Computed values

According to DFT (r2SCAN), a Zn atom (bonded to 4 O; 3.82 Å from the defect) at interstitial H (charge -1; as a hydroxyl; nearest metals Zn at 2.6 Å, Zn at 2.7 Å, In at 2.7 Å, In at 2.9 Å and Zn at 3.4 Å) in amorphous InGaZnO4 (remark: not checked against measurements; a learned potential made the glass; it may ionize in a larger cell; metals trap two of the electrons, and in HSE06 such forms are almost never as stable as charge +1; without the cell's charged background, about 0.2 eV higher per unit of positive charge; with the core hole its sign may differ) has an initial-state ΔBE(Zn 1s) vs. the Zn mean in the defect-free film of 0.15 eV and a ΔE_B(Zn 1s, initial state) with respect to the same site in the defect-free cell of -0.16 eV.